Computed values

compound, space group, functional, remark, E_f [eV/atom], measured
tungsten diboride, No. 59, HSE06, doubtful: it includes the strain energy of another functional's geometry, -0.36, -
LuMn2Si2, I4/mmm, TM, -, -0.71, -
CuPSe, No. 62, HSE06, doubtful: it includes the strain energy of another functional's geometry, -0.21, -
post-perovskite MgGeO3, Cmcm, WC, doubtful: it includes the strain energy of another functional's geometry, -2.08, MgGeO3 (phase not stated): formation enthalpy -1208.3 kJ/mol (298 K)
Ge3S3Se2Te, No. 156, PET-MAD-S 1.6 (machine-learned potential), doubtful: it includes the strain energy of another functional's geometry, -0.16, -
CdGeRb2Se4, No. 121, r²SCAN+D3(BJ), -, -0.97, -
Ge4STe3, No. 166, LDA, -, -0.11, -
WRuSiGe3, Amm2, optB86b-vdW, -, 0.01, -
MgNiP, P63/mmc, HSE06, doubtful: it includes the strain energy of another functional's geometry, -0.58, -
Zn-Y-Ga-Sn compound ZnYGaSn, No. 47, vdW-DF3-opt2, doubtful: it includes the strain energy of another functional's geometry, -0.49, -
C4Hf2SiTi, No. 156, HSE06, -, -0.23, -
beryllium mercury telluride (BeHg2Te3), No. 156, r2SCAN, -, -0.20, -
Pb3ZnSeTe3, Amm2, r2SCAN, -, -0.48, -
AcOH, R-3m, PBEsol, -, -2.18, -
calcium gold oxide (CaAuO2), No. 12, PBEsol, -, -1.61, -
Mg2Se5TeZn4, No. 156, vdW-DF, -, -0.92, -
Pd-Rh-Al compound Pd2RhAl3, No. 164, PET-OMAD-S (machine-learned potential), -, -0.93, -
Sr-Zn-Ga compound Sr2ZnGa3, No. 25, optB88-vdW, -, -0.49, -
Ta-Nb-Au compound Ta3Nb2Au, No. 123, HSE06, -, -0.04, -
BeCd2S3SeZn, No. 6, LDA, doubtful: it includes the strain energy of another functional's geometry, -0.73, -
Br5ClCs2Ru, No. 107, MACE-MPA-0 (machine-learned potential), -, -1.22, -
Mg3VO4, P2/c, HSE06, -, -2.72, -
AsInSb2Se2Te4, No. 6, SCAN, doubtful: it includes the strain energy of another functional's geometry, -0.16, -
BiCa2Cs2Sb, No. 99, PBEsol+D3(BJ), -, -0.82, -